DFT results

| Crystal | Symmetry | System | Functional | Remark | Result |
|---|---|---|---|---|---|
| Rh2NiAl4 | R-3m | - | r2SCAN+SOC | - | density of states within about 0.2 eV of the Fermi level 0.279 states/eV per atom |
| CaCoRh4P2 | Immm | on the lattice of SrCoRh4P2 | r2SCAN meta-GGA | - | density of states within about 0.2 eV of the Fermi level 0.564 states/eV per atom |
| Sc2MnCuGa4 | Amm2 | - | PBEsol+SOC | - | density of states within about 0.2 eV of the Fermi level 0.569 states/eV per atom; largest spin moment on one atom 2.419 μB; largest orbital moment on one atom, in size 0.027 μB |
| MgLa2CoCu | P4/mmm | - | mBEEF | - | density of states within about 0.2 eV of the Fermi level 0.639 states/eV per atom |
| Mo2GaC | P-6m2 | +2.25% shear strain between [1-100] and [11-20] | DFT-LDA | doubtful: the average over energy may be far from the value at the Fermi level itself, and can even change the other way | density of states within about 0.2 eV of the Fermi level 0.576 states/eV per atom |
| Y2Sc2O | P4/mmm | at 2 GPa | r2SCAN-L | - | density of states within about 0.2 eV of the Fermi level 1.084 states/eV per atom |
| KRuBi2O6 | R3 | - | DFT-LDA | - | density of states within about 0.2 eV of the Fermi level 0.555 states/eV per atom; spin polarisation near the Fermi level -20.38 %; largest spin moment on one atom 0.388 μB |
| Hf2N | I41/amd | on the lattice of Ti2N | vdW-DF-cx | - | density of states within about 0.2 eV of the Fermi level 0.384 states/eV per atom |
| CoNiSn | F-43m | - | PBEsol+SOC | not the ground state | density of states within about 0.2 eV of the Fermi level 1.797 states/eV per atom; largest spin moment on one atom 1.281 μB; largest orbital moment on one atom, in size 0.170 μB |
| TiCo2NiSi5 | P3m1 | - | OFR2 | - | density of states within about 0.2 eV of the Fermi level 0.367 states/eV per atom |
| Y3ZnN | P4/mmm | - | DFT (PBEsol) | - | density of states within about 0.2 eV of the Fermi level 1.038 states/eV per atom; shear modulus (Hill average) 44.95 GPa; Young's modulus (Hill average) 114.3 GPa; elastic constant C11 138.5 GPa; elastic constant C12 50.73 GPa; elastic constant C13 61.63 GPa |
| Ta4VWMn2 | P4/mmm | +3% biaxial strain in the (001) plane | DFT (PBEsol) | - | density of states within about 0.2 eV of the Fermi level 0.762 states/eV per atom; energy relative to the unstrained cell 34.14 meV/atom; mean in-plane stress, positive in tension 11.79 GPa |
| Fe4Co4N | I4/mmm | +2.4% shear strain between [110] and [001] | DFT-LDA | - | density of states within about 0.2 eV of the Fermi level 1.069 states/eV per atom; spin polarisation near the Fermi level -48.68 %; largest spin moment on one atom 2.334 μB |
| Mo3Ru3Ga2 | R3m | +3% biaxial strain in the (0001) plane | r2SCAN meta-GGA | - | density of states within about 0.2 eV of the Fermi level 0.331 states/eV per atom; energy relative to the unstrained cell 32.21 meV/atom; mean in-plane stress, positive in tension 11.38 GPa |
| WNb2S6 | P-6m2 | - | LAK | - | density of states within about 0.2 eV of the Fermi level 0.587 states/eV per atom |
| Ru2B3 | P63/mmc | +2.25% shear strain between [11-20] and [0001] | DFT-LDA | - | density of states within about 0.2 eV of the Fermi level 0.209 states/eV per atom |
| Ge5Si4C | Imm2 | +3% biaxial strain in the (001) plane, other dimensions held | r2SCAN meta-GGA | - | density of states within about 0.2 eV of the Fermi level 0.038 states/eV per atom; energy relative to the unstrained cell 21.80 meV/atom; mean in-plane stress, positive in tension 5.793 GPa |
| ScGaGe | Cmcm | on the lattice of ScSiGe | r2SCAN meta-GGA | - | density of states within about 0.2 eV of the Fermi level 0.359 states/eV per atom; shear modulus (Hill average) 41.42 GPa; Young's modulus (Hill average) 109.2 GPa; Poisson's ratio (Hill average) 0.318; longitudinal speed of sound in a polycrystal 5.128 km/s; transverse speed of sound in a polycrystal 2.651 km/s |
| Ca4Pd3Zn | Pmm2 | on the lattice of Ca4Cu3Zn | DFT (PBEsol) | - | density of states within about 0.2 eV of the Fermi level 0.474 states/eV per atom |
| PdAlSn | R3m | on the lattice of PdInSn | r2SCAN meta-GGA | - | density of states within about 0.2 eV of the Fermi level 0.462 states/eV per atom; mean Fermi velocity 7.122 10⁵ m/s |
| BaSrTiRuO6 | F-43m | +4.5% uniaxial strain along [111] | r2SCAN+D3(BJ) | - | density of states within about 0.2 eV of the Fermi level 0.220 states/eV per atom; spin polarisation near the Fermi level -100 %; largest spin moment on one atom 1.251 μB; energy relative to the unstrained cell 19.45 meV/atom; uniaxial stress, positive in tension 11.20 GPa |
| Nb2SN | P63/mmc | - | DFT (PBEsol) | - | density of states within about 0.2 eV of the Fermi level 0.684 states/eV per atom; shear modulus (Hill average) 37.02 GPa; Young's modulus (Hill average) 103.5 GPa; elastic constant C11 179.9 GPa; elastic constant C12 137.0 GPa; elastic constant C13 184.1 GPa |
| Ga2NAs | R3m | +0.8% biaxial strain in the (0001) plane | r2SCAN meta-GGA | - | density of states within about 0.2 eV of the Fermi level 0.109 states/eV per atom; energy relative to the unstrained cell 1.356 meV/atom; mean in-plane stress, positive in tension 1.562 GPa |
| TiPtSe2Te2 | P3m1 | - | r2SCAN+D3(BJ) | - | density of states within about 0.2 eV of the Fermi level 0.293 states/eV per atom |
| Ba2AsVN4 | P4mm | on the lattice of Ba2SbVN4 | DFT (PBEsol) | - | density of states within about 0.2 eV of the Fermi level 0.170 states/eV per atom |
| Ag4Cu3Al | I4/mmm | +1.2% uniaxial strain along [001] | r2SCAN meta-GGA | - | density of states within about 0.2 eV of the Fermi level 0.279 states/eV per atom; energy relative to the unstrained cell 0.494 meV/atom; uniaxial stress, positive in tension 0.855 GPa |
| NbCo3Al2 | P4/mmm | - | HISS | - | density of states within about 0.2 eV of the Fermi level 0.315 states/eV per atom |
| SrMgAg5 | I-4m2 | +1% biaxial strain in the (001) plane, other dimensions held | AM05 | - | density of states within about 0.2 eV of the Fermi level 0.389 states/eV per atom |
| VCr2 | P21/m | - | rMS-RPBEl | - | density of states within about 0.2 eV of the Fermi level 0.612 states/eV per atom |
| Hf2TaSe6 | R-3 | +1.6% biaxial strain in the (0001) plane, other dimensions held | r2SCAN+D3(BJ) | - | density of states within about 0.2 eV of the Fermi level 0.452 states/eV per atom; energy relative to the unstrained cell 5.779 meV/atom; mean in-plane stress, positive in tension 2.394 GPa |
| TiNbN2 | P4/mmm | -0.8% biaxial strain in the (001) plane | DFT-LDA | - | density of states within about 0.2 eV of the Fermi level 0.468 states/eV per atom; mean Fermi velocity 7.745 10⁵ m/s; mean in-plane stress, positive in tension -6.759 GPa |
| Nb3VAu2 | P1 | - | DFT-LDA | - | density of states within about 0.2 eV of the Fermi level 0.690 states/eV per atom |